We ran HSE06 on r2SCAN+rVV10 geometries on polar orthorhombic Hf$_{0.5}$Zr$_{0.5}$O$_{2}$ (space group 29) with cation-site Cr at 12.5% and compensating O vacancies on 3.12% of the O sublattice (stress-free, one quasi-random Hf14Zr14Cr4O62 cell) (remark: not checked against measurements) and found that its theoretical band gap (counting any defect levels) is 3.9 eV.